DFT results

SevenNet-l3i5 (machine-learned potential) run on Pt3PdSi4 [No. 6] (remark: without LO-TO splitting) finished: maximum zone-center phonon frequency (no LO-TO splitting) = 363 cm-1